Calculations on an O atom (bonded to 1 In and 3 Ga at 1.87 to 2.41 Å) in amorphous oxide with a metal composition of In:Ga:Zn = 1:2:1 (quenched, defect-free, sample ID 8) with r2SCAN (remark: such values missed their lab check; a learned potential made the glass) yield a ¹⁷O QCC (C_Q) of 3.62 MHz and an EFG asymmetry parameter η of 0.37.